Q: What does r2SCAN+U give for orthorhombic MnVO3 [No. 63]?
A: The electron effective mass along [001] is 1.3 m0, the me*[100] is 3.4 m0 and the electron effective mass along the b axis is 5.1 m0.